First-principles data

crystal & symmetry & method & remark & compression modulus [GPa] \\
\hline
GeNNiSr & P4/nmm & SevenNet-0 (machine-learned potential) & - & 72 \\
Ga3InP3Sb & Amm2 & GFN1-xTB (tight binding) & - & 70 \\
NbMoSi4C6 & P3m1 & MACE-MPA-0 (machine-learned potential) & doubtful: the cell is unstable against strain in DFT & 178 \\
RhTeY & F-43m & r²SCAN & - & 106 \\
Ir2NbV5 & P-4m2 & PET-MAD-S 1.6 (machine-learned potential) & - & 199 \\
Pt3Se8 & R-3 & HSE06 & - & 77 \\
Ag3Au5 & Amm2 & PET-OMAD-S (machine-learned potential) & - & 140 \\
BaNb2O8Ti & C2/m & GGA-PBEsol & - & 43 \\
K6O2Se & P-31m & GGA-PBEsol & - & 17 \\
Al2Bi3In2P & R3m & PET-OMAD-S (machine-learned potential) & - & 42 \\
Al3InSb6Sc2 & Pm & PET-OMat-S (machine-learned potential) & - & 47 \\
Sr3TiSn2O9 & P-3m1 & HSE06 & - & 176 \\
As4Br3ClSe4 & Cm & PET-MAD-S 1.6+D3(BJ) (machine-learned potential) & - & 26 \\
AlCaInS4 & Cmcm & GGA-PBEsol & - & 55 \\
Cu4Si & I4/m & HSE06 & - & 138 \\
BeHg3Te4 & P3m1 & SevenNet-0 (machine-learned potential) & - & 39 \\